First-principles data

SevenNet-0 (machine-learned potential) predicts that ScNaTe2 in R3m has a volume of 32.7 Å³ per atom. PBEsol predicts that LaTiSi3 in P63/mmc has a volume of 18.7 Å³ per atom.